DFT results

Within transition-state theory on rev-vdW-DF2//r2SCAN+rVV10, the reaction Si2H6(g) → SiH3* + SiH3* (dissociative adsorption; the two halves go to facing atoms of two dimer rows) at whichever two nearby dimer atoms give the lowest path (bare Si and bare Si) on clean Si(001)-(2×1) surface, ε_xx = ε_yy = +3.0% (2.51 nm² surface cell) (remark: r2SCAN+rVV10 missed its lab check on barriers; a bare dimer is flat rather than buckled in some state; a barrierless path may exist; a spin crossing wasn't calculated; on this stretched face a flat dimer may be lower) is found to have a log k (base 10, s⁻¹) referenced to the adsorbed state, T = 800 °C of 10.1 and a log k (base 10, s⁻¹) referenced to the adsorbed state, T = 1000 °C of 10.5.